DFT (r2SCAN) predicts that a (1 1 1)-oriented surface of Ga2Al3O8 (space group C2/m) (O termination above O and Al) has a surface energy of 0.79 J/m².